Within ωB97M-V//ωB97X-D3(BJ), the gas-phase dissociative ionization e⁻ + IrI3 → IrI2⁺ + I + 2 e⁻ (remark: not checked against measurements; includes a large, rough spin-orbit shift; a ground state's spin is unsure) is found to have a thermochemical threshold at 0 K of 10.34 eV.
Within ωB97M-V//ωB97X-D3(BJ), the gas-phase dissociative electron attachment e⁻ + ZrCl3(OAc) → ZrCl2(OAc)⁻ + Cl (remark: not checked against measurements; a ground state's spin is unsure; spin-contaminated) is found to have a thermochemical threshold at 0 K of 3.71 eV.
Within ωB97M-V//ωB97X-D3(BJ), the gas-phase dissociative ionization e⁻ + AgCl(NH3) → AgCl + NH3⁺ + 2 e⁻ (remark: not checked against measurements) is found to have a thermochemical threshold at 0 K of 11.32 eV.
Within PBE0-D3(BJ)//ωB97X-D3(BJ), the gas-phase dissociative electron attachment e⁻ + SnH3(NHMe) → SnH2(NHMe)⁻ + H (remark: not checked against measurements) is found to have a thermochemical threshold at 0 K of 1.16 eV.
Within ωB97M-V//ωB97X-D3(BJ), the dissociative (e,2e) ionization of gas-phase VO(OH)$_{2}$ to OH⁺ and neutral VO(OH) (remark: not checked against measurements; unsure, as CCSD(T) disagrees) is found to have a thermochemical threshold at 0 K of 17.54 eV.
the electron-induced dipolar dissociation of gaseous CH$_{2}$I$_{2}$ into H⁻ and CHI$_{2}$⁺ was studied in r2SCAN-D4//ωB97X-D3(BJ) (remark: not checked against measurements), where its thermochemical threshold at 0 K equals 10.98 eV.
Within CCSD(T)//ωB97X-D3(BJ), the electron-induced dipolar dissociation of gaseous CuCl(CO) into Cl⁻ and Cu(CO)⁺ (remark: not checked against measurements) is found to have a thermochemical threshold at 0 K of 8.15 eV.
the gas-phase dissociative ionization e⁻ + SH(NEt2) → SH⁺ + NEt2 + 2 e⁻ was studied in B2GP-PLYP-D3(BJ)//ωB97X-D3(BJ) (remark: not checked against measurements), where its thermochemical threshold at 0 K equals 12.72 eV.
Within B2GP-PLYP-D3(BJ)//ωB97X-D3(BJ), the gas-phase dissociative ionization e⁻ + SiI(OMe) → Si(OMe) + I⁺ + 2 e⁻ (remark: not checked against measurements) is found to have a thermochemical threshold at 0 K of 13.41 eV.
Within r2SCAN-D4//ωB97X-D3(BJ), the process CrO$_{2}$Br$_{2}$(g) + e⁻ → CrO$_{2}$Br(g) + Br⁺(g) + 2e⁻ (remark: not checked against measurements; the double hybrid and the other functionals disagree) is found to have a thermochemical threshold at 0 K of 14.68 eV.
the gas-phase dissociative ionization e⁻ + AlCpH → AlCp + H⁺ + 2 e⁻ was studied in PBE0-D3(BJ)//ωB97X-D3(BJ) (remark: not checked against measurements), where its thermochemical threshold at 0 K equals 14.84 eV.
Within B2GP-PLYP-D3(BJ)//ωB97X-D3(BJ), the OH⁻ + W DEA channel of gaseous W(OH) (remark: not checked against measurements; includes a large, rough spin-orbit shift; a ground state's spin is unsure) is found to have a thermochemical threshold at 0 K of 2.90 eV.
Within B2GP-PLYP-D3(BJ)//ωB97X-D3(BJ), the gas-phase DEA reaction SiH$_{2}$=NH + e⁻ → SiH$_{2}$N + H⁻ (parent molecule: silanimine) (remark: not checked against measurements) is found to have a thermochemical threshold at 0 K of 4.14 eV.
Within B2GP-PLYP-D3(BJ)//ωB97X-D3(BJ), the gas-phase dissociative ionization e⁻ + PHEt → PEt + H⁺ + 2 e⁻ (remark: not checked against measurements) is found to have a thermochemical threshold at 0 K of 16.71 eV.
Within ωB97M-V//ωB97X-D3(BJ), the gas-phase ion-pair formation e⁻ + AlMe(NMe3) → Al(NMe3)⁺ + CH3⁻ + e⁻ (remark: not checked against measurements) is found to have a thermochemical threshold at 0 K of 7.42 eV.
Within B2GP-PLYP-D3(BJ)//ωB97X-D3(BJ), fragmentation of a free VI molecule into V⁺ + I⁻ by inelastic electron scattering (remark: not checked against measurements) is found to have a thermochemical threshold at 0 K of 6.68 eV.